Computed values

compound; theory; remark; Ea from the adsorbed reactant [eV]; transition-state energy referenced to the vapour-phase reactant [eV]
dissociation of adsorbed SiI₃CH₃ into SiI₂CH₃* and I* on Si-terminated t-WSi₂(112) (tetragonal); optB88-vdW//rev-vdW-DF2; the same calculation in rev-vdW-DF2 missed its lab check; 0.29; -0.60